DFT results

Task: estimate the a mean-field microkinetic model on r2SCAN+rVV10//rev-vdW-DF2 (worse than guessing on published processes) result for thermal atomic layer deposition of ruthenium from Ru(2,4-dimethylpentadienyl)2 and H2 on the Ru(0001) surface (doses: 10 Pa for 2 s then 100 Pa for 10 s, with 5 s purges, dmpd: 2,4-dimethylpentadienyl) (remark: this model missed its lab check; the model has no sink for the precursor's carbon, so any that stays limits growth; no sign that the precursor is stable).
Answer: maximum deposition temperature within the ALD window, scanned from 50 to 400 °C 400 °C

Task: estimate the a mean-field microkinetic model on r2SCAN+rVV10//rev-vdW-DF2 (worse than guessing on published processes) result for Ir deposited on Ir(111) by thermal ALD with the (MeCp)Ir(COD) → NH3 → H2 pulsing sequence (doses: 10 Pa for 2 s then 100 Pa for 10 s then 100 Pa for 10 s, with 5 s purges, cod: 1,5-cyclooctadiene) (remark: this model missed its lab check; the model has no sink for the precursor's carbon, so any that stays limits growth; no sign that the precursor is stable).
Answer: maximum deposition temperature within the ALD window, scanned from 50 to 400 °C 400 °C